Computed values

Calculations on CaAl2Te4 (space group Cccm) with DFT (r2SCAN) yield a density of 4.451 g/cm³, a mean distance to the nearest neighbour of 2.738 Å, a lattice constant a of 6.756 Å, a lattice constant b of 11.55 Å, a lattice constant c of 11.55 Å and a mean distance from the Al site to its 4 nearest neighbours of 2.635 Å. Calculations on Al3N2P (space group Imm2) with DFT (LDA) yield a calculated band gap of 0.00 eV. Calculations on Rh2ZnIn (space group P4/mmm) with PET-MAD-S 1.6 (machine-learned potential) yield a lowest optical phonon at the zone centre (negative if imaginary) of 130.4 cm⁻¹. Calculations on CdSiF6 (space group R-3) (biaxial ε∥ = +1%, (10-10) plane) with SevenNet-0 (machine-learned potential) yield a lowest optical phonon at the zone centre (negative if imaginary) of 92.43 cm⁻¹. With PBEsol on HSE06 bands+SOC, we obtain for ScAlN2 (space group R3m) (-1% biaxial strain in the (11-20) plane) an electron mobility at 300 K (mean over directions) of 39.15 cm²/(V s), an electron mobility at 300 K (in the strained plane, on average) of 42.20 cm²/(V s) and an electron mobility at 300 K (normal to the strained plane) of 33.03 cm²/(V s). With PBEsol+D3(BJ), we obtain for CsZn4P3 (space group P4/mmm) a formation energy of -0.28 eV per atom. With PBEsol+SOC, we obtain for Y2Fe2CSi2 (space group C2/m) (at 1.5 GPa) a density of states within about 0.2 eV of the Fermi level of 0.465 states/eV per atom. With DFT (r2SCAN), we obtain for YGaAl2N4 (space group Cm) a transverse speed of sound in a polycrystal of 3.701 km/s and an elastic Debye temperature of 532.9 K. With hybrid DFT (HSE06), we obtain for VMnAl (space group I4mm) a volume of 12.5 Å³ per atom. With DFT-PBEsol, we obtain for CsK2BiO4 (space group I-42m) (at 5 GPa) a lowest optical phonon at the zone centre (negative if imaginary) of 75.57 cm⁻¹, a mean electronic relative permittivity of 3.399, a long-wavelength refractive index (mean over directions) of 1.844 and a birefringence (extraordinary less ordinary index) of -0.030. With PET-OMAD-S (machine-learned potential), we obtain for Y6Ru4AgAu (space group I4/mmm) a volume of 20.2 Å³ per atom. Calculations on HfTiWSi6 (space group P2) with DFT-PBEsol yield a lowest optical phonon at the zone centre (negative if imaginary) of 101.8 cm⁻¹, an electron-phonon coupling constant λ of 0.222 and an electrons' mean free path at 300 K of 15.33 nm. With DFT-PBEsol, we obtain for RbBaP (space group F-43m) (remark: without LO-TO splitting) a highest zone-center phonon of 168 cm⁻¹. Calculations on MgWRh2 (space group P4/mmm) (biaxial ε∥ = +1.5%, (100) plane) with hybrid DFT (HSE06) (remark: without LO-TO splitting) yield a highest zone-center phonon of 271 cm⁻¹. With DFT-PBEsol, we obtain for In2Ga2AlAs5 (space group Imm2) a shear modulus (Hill average) of 34.66 GPa, a Young's modulus (Hill average) of 88.00 GPa, a Poisson's ratio (Hill average) of 0.270, a Vickers hardness (empirical estimate) of 5.234 GPa and a longitudinal speed of sound in a polycrystal of 4.609 km/s. With PET-OMAD-S (machine-learned potential), we obtain for K2Na2SeTe (space group P4mm) a formation energy of -1.03 eV per atom.